First-principles data

Compound & Space group & Method & Remark & Energy of formation [eV per atom] \\
\hline
HfWN & P3m1 & MACE-MPA-0 (machine-learned potential) & - & -0.7 \\
InAlPSb & P3m1 & LAK & doubtful: it includes the strain energy of another functional's geometry & -0.2 \\